First-principles data

## Li2TeO4 (lithium tellurate) [C2/c]
r2SCAN+rVV10 results
incompressibility: 78 GPa

## scandium titanium antimonide ScTiSb [I4/mmm]
r2SCAN+rVV10 results
cell volume per atom: 21 Å³/atom

## tin oxide Sn5O6 [P2/c]
HSE06 results
calculated direct gap E_g^dir: 1.17 eV

## Ni4GaN [Cmmm], (010) surface
r2SCAN results
vacuum work function: 5.0 eV